{"compound": "TaNi2Al3", "space_group": "P4/mmm, No. 123", "method": "PET-OMat-S (machine-learned potential)", "elastic constant C44 [GPa]": 118.7, "Poisson's ratio (Voigt–Reuss–Hill average)": 0.295, "longitudinal sound velocity vl (polycrystalline) [km s⁻¹]": 5.786, "polycrystalline transverse sound velocity [km s⁻¹]": 3.117, "Debye temperature from elastic constants [K]": 434.4}
{"compound": "LaNi2Si2N", "space_group": "P4/mmm, No. 123", "method": "MACE-MPA-0 (machine-learned potential)", "elastic constant C44 [GPa]": 89.52, "highest zone-center phonon frequency of the computed cell [cm⁻¹]": 360.7, "Poisson's ratio (Voigt–Reuss–Hill average)": 0.313}
{"compound": "Hg2Cd3S4Se", "space_group": "I-4m2", "method": "MACE-MPA-0 (machine-learned potential)", "elastic constant C44 [GPa]": 22.20, "Poisson's ratio (Voigt–Reuss–Hill average)": 0.362, "longitudinal sound velocity vl (polycrystalline) [km s⁻¹]": 3.409, "polycrystalline transverse sound velocity [km s⁻¹]": 1.587, "Debye temperature from elastic constants [K]": 176.5}
{"compound": "Sr2NI", "space_group": "R-3m, No. 166", "method": "PET-OMat-S (machine-learned potential)", "elastic constant C44 [GPa]": 20.10, "Poisson's ratio (Voigt–Reuss–Hill average)": 0.249, "longitudinal sound velocity vl (polycrystalline) [km s⁻¹]": 3.902, "polycrystalline transverse sound velocity [km s⁻¹]": 2.257, "Debye temperature from elastic constants [K]": 247.0}
{"compound": "BeCd3S2Te2", "space_group": "R3m, No. 160", "method": "PBEsol", "elastic constant C44 [GPa]": 14.03, "Poisson's ratio (Voigt–Reuss–Hill average)": 0.349, "longitudinal sound velocity vl (polycrystalline) [km s⁻¹]": 3.827, "polycrystalline transverse sound velocity [km s⁻¹]": 1.845, "Debye temperature from elastic constants [K]": 207.9}
{"compound": "MnPt3", "space_group": "P6_3/mmc, No. 194", "method": "PET-OMat-S (machine-learned potential)", "elastic constant C44 [GPa]": 53.62, "Poisson's ratio (Voigt–Reuss–Hill average)": 0.343, "longitudinal sound velocity vl (polycrystalline) [km s⁻¹]": 4.066, "polycrystalline transverse sound velocity [km s⁻¹]": 1.986, "Debye temperature from elastic constants [K]": 268.1}
{"compound": "TaMo2Si3C6", "space_group": "P3m1, No. 156", "method": "PET-OMat-S (machine-learned potential)", "elastic constant C44 [GPa]": 52.39, "Poisson's ratio (Voigt–Reuss–Hill average)": 0.329, "longitudinal sound velocity vl (polycrystalline) [km s⁻¹]": 6.987, "polycrystalline transverse sound velocity [km s⁻¹]": 3.529, "Debye temperature from elastic constants [K]": 516.1}
{"compound": "MnFeIr2Co2In2", "space_group": "P-4m2", "method": "PET-OMat-S (machine-learned potential)", "elastic constant C44 [GPa]": 83.33, "Poisson's ratio (Voigt–Reuss–Hill average)": 0.362, "longitudinal sound velocity vl (polycrystalline) [km s⁻¹]": 4.379, "polycrystalline transverse sound velocity [km s⁻¹]": 2.035, "Debye temperature from elastic constants [K]": 278.4}
{"compound": "GaAl4P5", "space_group": "I-4m2, No. 119", "system": "on the lattice of GaAl4As5", "method": "MACE-MPA-0 (machine-learned potential)", "elastic constant C44 [GPa]": 49.52, "Poisson's ratio (Voigt–Reuss–Hill average)": 0.199, "longitudinal sound velocity vl (polycrystalline) [km s⁻¹]": 6.835, "polycrystalline transverse sound velocity [km s⁻¹]": 4.188, "Debye temperature from elastic constants [K]": 480.9}
{"compound": "Rb5RhTeO2", "space_group": "P4/mmm, No. 123", "system": "on the lattice of Rb5RhSeO2", "method": "PBEsol", "elastic constant C44 [GPa]": 8.07, "largest atomic spin magnetic moment [Bohr magnetons]": 1.282, "Poisson's ratio (Voigt–Reuss–Hill average)": 0.313, "longitudinal sound velocity vl (polycrystalline) [km s⁻¹]": 3.209, "polycrystalline transverse sound velocity [km s⁻¹]": 1.675, "Debye temperature from elastic constants [K]": 176.6}
{"compound": "PuIn2", "space_group": "P6/mmm", "method": "SevenNet-l3i5 (machine-learned potential)", "remark": "not the ground state", "elastic constant C44 [GPa]": 11.12, "Poisson's ratio (Voigt–Reuss–Hill average)": 0.449}
{"compound": "Ga2Al2B3N7", "space_group": "R3m, No. 160", "method": "MACE-MPA-0 (machine-learned potential)", "elastic constant C44 [GPa]": 88.01, "Poisson's ratio (Voigt–Reuss–Hill average)": 0.309, "calculated Vickers hardness (empirical relation) [GPa]": 15.66, "longitudinal sound velocity vl (polycrystalline) [km s⁻¹]": 9.245, "polycrystalline transverse sound velocity [km s⁻¹]": 4.861, "Debye temperature from elastic constants [K]": 785.2}
{"compound": "GaNi2Al", "space_group": "Fm-3m, No. 225", "method": "PBEsol", "elastic constant C44 [GPa]": 115.3, "Poisson's ratio (Voigt–Reuss–Hill average)": 0.342}
{"compound": "Y2Co3RuGe4", "space_group": "P-4m2", "method": "PET-OMat-S (machine-learned potential)", "elastic constant C44 [GPa]": 68.57, "Poisson's ratio (Voigt–Reuss–Hill average)": 0.289, "longitudinal sound velocity vl (polycrystalline) [km s⁻¹]": 5.218, "polycrystalline transverse sound velocity [km s⁻¹]": 2.842, "Debye temperature from elastic constants [K]": 370.9}
{"compound": "BiSc3O6", "space_group": "R-3, No. 148", "method": "MACE-MPA-0 (machine-learned potential)", "elastic constant C44 [GPa]": 45.80, "Poisson's ratio (Voigt–Reuss–Hill average)": 0.292, "longitudinal sound velocity vl (polycrystalline) [km s⁻¹]": 6.342, "polycrystalline transverse sound velocity [km s⁻¹]": 3.438, "Debye temperature from elastic constants [K]": 472.5}
{"compound": "Lu3IrCo2", "space_group": "P-3m1, No. 164", "method": "SevenNet-0 (machine-learned potential)", "elastic constant C44 [GPa]": 39.68, "Poisson's ratio (Voigt–Reuss–Hill average)": 0.366, "longitudinal sound velocity vl (polycrystalline) [km s⁻¹]": 3.659, "polycrystalline transverse sound velocity [km s⁻¹]": 1.685, "Debye temperature from elastic constants [K]": 215.4}
{"compound": "Cs4KCuO2Te", "space_group": "P4/mmm, No. 123", "method": "SevenNet-l3i5 (machine-learned potential)", "elastic constant C44 [GPa]": 5.02, "Poisson's ratio (Voigt–Reuss–Hill average)": 0.316, "longitudinal sound velocity vl (polycrystalline) [km s⁻¹]": 2.582, "polycrystalline transverse sound velocity [km s⁻¹]": 1.339, "Debye temperature from elastic constants [K]": 133.9}
{"compound": "CuAu-ordered CuInS2", "space_group": "P-4m2", "method": "WC", "elastic constant C44 [GPa]": 34.95, "Poisson's ratio (Voigt–Reuss–Hill average)": 0.349, "longitudinal sound velocity vl (polycrystalline) [km s⁻¹]": 4.799, "polycrystalline transverse sound velocity [km s⁻¹]": 2.310, "Debye temperature from elastic constants [K]": 280.9, "experimental value": "CuInS2 (chalcopyrite, I-42d): Debye temperature 264 K"}
{"compound": "CoPt5Cu4", "space_group": "P4/mmm, No. 123", "method": "PET-OMat-S (machine-learned potential)", "elastic constant C44 [GPa]": 85.83, "Poisson's ratio (Voigt–Reuss–Hill average)": 0.338, "longitudinal sound velocity vl (polycrystalline) [km s⁻¹]": 4.218, "polycrystalline transverse sound velocity [km s⁻¹]": 2.088, "Debye temperature from elastic constants [K]": 291.2}
{"compound": "H4SnNBr3", "space_group": "R3, No. 146", "method": "MACE-MPA-0 (machine-learned potential)", "elastic constant C44 [GPa]": 3.62, "Poisson's ratio (Voigt–Reuss–Hill average)": 0.343, "longitudinal sound velocity vl (polycrystalline) [km s⁻¹]": 2.287, "polycrystalline transverse sound velocity [km s⁻¹]": 1.118, "Debye temperature from elastic constants [K]": 130.9}
{"compound": "Ca5PdAu4", "space_group": "P4/mmm, No. 123", "method": "PET-OMAD-S (machine-learned potential)", "elastic constant C44 [GPa]": 27.96, "Poisson's ratio (Voigt–Reuss–Hill average)": 0.316, "longitudinal sound velocity vl (polycrystalline) [km s⁻¹]": 3.271, "polycrystalline transverse sound velocity [km s⁻¹]": 1.696, "Debye temperature from elastic constants [K]": 200.6}
{"compound": "Hg5ZnS2Te4", "space_group": "P3m1, No. 156", "system": "on the lattice of Cd5ZnS2Te4", "method": "PBEsol", "elastic constant C44 [GPa]": 12.22, "Poisson's ratio (Voigt–Reuss–Hill average)": 0.370, "longitudinal sound velocity vl (polycrystalline) [km s⁻¹]": 3.027, "polycrystalline transverse sound velocity [km s⁻¹]": 1.374, "Debye temperature from elastic constants [K]": 148.7}
{"compound": "CdMn3Se2Te2", "space_group": "R3m", "method": "MACE-MPA-0 (machine-learned potential)", "remark": "not the ground state", "elastic constant C44 [GPa]": 11.85, "Poisson's ratio (Voigt–Reuss–Hill average)": 0.348, "longitudinal sound velocity vl (polycrystalline) [km s⁻¹]": 3.495, "polycrystalline transverse sound velocity [km s⁻¹]": 1.688, "Debye temperature from elastic constants [K]": 180.8}
{"compound": "Pt4NiCu5", "space_group": "P4/mmm, No. 123", "method": "PET-OMat-S (machine-learned potential)", "elastic constant C44 [GPa]": 86.89, "Poisson's ratio (Voigt–Reuss–Hill average)": 0.360, "longitudinal sound velocity vl (polycrystalline) [km s⁻¹]": 4.222, "polycrystalline transverse sound velocity [km s⁻¹]": 1.974, "Debye temperature from elastic constants [K]": 279.1}
{"compound": "Pd2Pt3Ni2", "space_group": "I4mm, No. 107", "method": "PET-OMat-S (machine-learned potential)", "elastic constant C44 [GPa]": 76.21, "Poisson's ratio (Voigt–Reuss–Hill average)": 0.368, "longitudinal sound velocity vl (polycrystalline) [km s⁻¹]": 4.303, "polycrystalline transverse sound velocity [km s⁻¹]": 1.966, "Debye temperature from elastic constants [K]": 272.6}
{"compound": "K2HgTiSe4", "space_group": "I-42m, No. 121", "method": "MACE-MPA-0+D3(BJ) (machine-learned potential)", "elastic constant C44 [GPa]": 8.34, "Poisson's ratio (Voigt–Reuss–Hill average)": 0.310, "longitudinal sound velocity vl (polycrystalline) [km s⁻¹]": 2.816, "polycrystalline transverse sound velocity [km s⁻¹]": 1.476, "Debye temperature from elastic constants [K]": 164.2}
{"compound": "MoRu5Si4", "space_group": "P4/mmm, No. 123", "method": "PBEsol", "elastic constant C44 [GPa]": 91.21, "Poisson's ratio (Voigt–Reuss–Hill average)": 0.312, "longitudinal sound velocity vl (polycrystalline) [km s⁻¹]": 6.920, "polycrystalline transverse sound velocity [km s⁻¹]": 3.617, "Debye temperature from elastic constants [K]": 516.4}
{"compound": "MgV3N", "space_group": "Pm-3m, No. 221", "system": "on the lattice of MgTi3N", "method": "PBEsol", "elastic constant C44 [GPa]": 47.45, "largest atomic spin magnetic moment [Bohr magnetons]": 0.544, "Poisson's ratio (Voigt–Reuss–Hill average)": 0.362, "longitudinal sound velocity vl (polycrystalline) [km s⁻¹]": 5.557, "polycrystalline transverse sound velocity [km s⁻¹]": 2.584, "Debye temperature from elastic constants [K]": 356.8}
{"compound": "Fe3Co3Ni4", "space_group": "P3m1", "method": "MACE-MPA-0 (machine-learned potential)", "elastic constant C44 [GPa]": 55.56, "Poisson's ratio (Voigt–Reuss–Hill average)": 0.326, "longitudinal sound velocity vl (polycrystalline) [km s⁻¹]": 5.635, "polycrystalline transverse sound velocity [km s⁻¹]": 2.865, "Debye temperature from elastic constants [K]": 426.0}
{"compound": "Hf4CuAl", "space_group": "P4/mmm, No. 123", "method": "PET-OMat-S (machine-learned potential)", "elastic constant C44 [GPa]": 86.43, "Poisson's ratio (Voigt–Reuss–Hill average)": 0.310, "longitudinal sound velocity vl (polycrystalline) [km s⁻¹]": 3.881, "polycrystalline transverse sound velocity [km s⁻¹]": 2.035, "Debye temperature from elastic constants [K]": 251.8}
{"compound": "Cu3AsTe4", "space_group": "I-42m, No. 121", "method": "PET-MAD-S 1.6 (machine-learned potential)", "elastic constant C44 [GPa]": 26.83, "Poisson's ratio (Voigt–Reuss–Hill average)": 0.337, "longitudinal sound velocity vl (polycrystalline) [km s⁻¹]": 3.619, "polycrystalline transverse sound velocity [km s⁻¹]": 1.795, "Debye temperature from elastic constants [K]": 200.8}
{"compound": "ScPd2Cd", "space_group": "Fm-3m", "method": "r2SCAN", "elastic constant C44 [GPa]": 58.56, "Poisson's ratio (Voigt–Reuss–Hill average)": 0.411}